Computed values

* Lu₆TaO₁₂ (R3̄): DFT-PBEsol density 9.824 g/cm^3, mean NN distance 2.092 Å, cell length a 9.579 Å, lattice parameter c 9.079 Å, average distance from the Lu site to its 6 nearest neighbors 2.231 Å
* HfNb₂TiO₈ (P2/m): MACE-MPA-0 (machine-learned potential) (remark: without LO-TO splitting) highest optical phonon frequency at Γ 666 cm^-1
* Ta₂Mo₄C₃ (C2/m), (001) in-plane biaxial strain of -2.4%: DFT (r2SCAN) volume 13 Å³/atom
* La₂CoAlO₆ (R3̄): DFT-PBEsol B_0 198 GPa
* Yb₃InC (Pm3̄m), under uniaxial strain of -1.5% in the [111] direction, other dimensions fixed: DFT (r2SCAN) density of states N(E) averaged over approximately E_F ± 0.2 eV 1.379 states/eV per atom, energy difference ΔE with respect to the unstrained lattice 1.361 meV atom⁻¹, uniaxial stress (+ tensile, − compressive) -1.128 GPa
* Mg₂Hg₂ZnSe₅ (Imm2): DFT-PBEsol (remark: without LO-TO splitting) highest optical phonon frequency at Γ 315 cm^-1
* Cu₈Ag₃ (C2/m): DFT (r2SCAN) E_form 0.1 eV atom⁻¹
* Ti₃Ir₂PdZnIn₂ (Amm2), lattice fixed to that of Zr₃Ir₂PdZnIn₂: DFT (LDA) density of states N(E) averaged over approximately E_F ± 0.2 eV 0.758 states/eV per atom
* CrTi₃P₄ (P2/m): DFT-PBEsol (remark: not the ground state) volume 15 Å³/atom
* Rb₂TaNbO₆ (Imm2): DFT-PBEsol (remark: doubtful) hole effective mass m_h* harmonically averaged over directions 1.581 mₑ
* PbBiAsS5 (P-1): hybrid DFT (HSE06) volume 27 Å³/atom
* Sr₂CdZnO₂S₂ (P3m1): LDA+U volume 19 Å³/atom
* Lu2Ni3MnGe4 (P-4m2): PBEsol+DMFT max. long-lived d moment (PM state) 2.135 μB, largest instantaneous d-shell magnetic moment 2.755 μB
* BaSeP₂O₈ (C2/m), -4.5% equibiaxial strain in (001), other strain components zero: DD-r2SCANH theoretical lowest direct bandgap 5.374 eV
* Ta₅RuGe₂ (P4̄m2): r2SCAN+D3(BJ)-ATM volume 16 Å³/atom
* Mg₂IrCuO₆ (R3): optPBE-vdW (remark: doubtful: it includes the strain energy of another functional's geometry) E_form -1.6 eV atom⁻¹
* stannite Cu₂CdSnTe₄, uniaxial strain ε = +1% along [110]: hybrid DFT (HSE06) theoretical lowest direct bandgap 0.645 eV
* La2YO2 (I4/mmm): hybrid DFT (HSE06) Hill shear modulus 20.61 GPa, Young's modulus (Voigt–Reuss–Hill average) 53.22 GPa, elastic modulus C11 78.91 GPa, elastic modulus C12 35.50 GPa, elastic modulus C13 21.65 GPa, elastic modulus C33 69.71 GPa
* ScGaO3 (C2/c): hybrid DFT (HSE06) E_form -2.9 eV atom⁻¹
* Re₇Fe (Fm3̄m), lattice fixed to that of Mn₇Fe: LDA (VWN) density of states N(E) averaged over approximately E_F ± 0.2 eV 0.620 states/eV per atom, largest single-site spin moment (m_max) 0.000 μB
* CaC₂ (I4/mmm), (110) in-plane biaxial strain of -1.2%: DFT-PBEsol cell length a 3.810 Å, lattice parameter c 6.270 Å, density 2.339 g/cm^3, mean NN distance 1.675 Å, min. Ca–1NN distance 2.505 Å, distance from calcium to the furthest atom in its first coordination sphere 2.788 Å; vs expt.: unstrained CaC2 (C11, I4/mmm): a = 3.88, c = 6.38 Å; unstrained CaC2 (tetragonal, I4/mmm): density = 2.22 g/cm³ (298 K)
* Sr₂ZrPt₃Sb₄ (P4̄m2), (001) in-plane biaxial strain of -2.4%: LDA+SOC density of states N(E) averaged over approximately E_F ± 0.2 eV 0.464 states/eV per atom, average in-plane stress (tensile positive) -2.374 GPa
* MnRu₂Al₃ (P4/mmm): WC E_form -0.5 eV atom⁻¹
* Nb2Fe3Ni4 (C2/m): DFT-PBEsol average distance from the Nb site to its 12 nearest neighbors 2.575 Å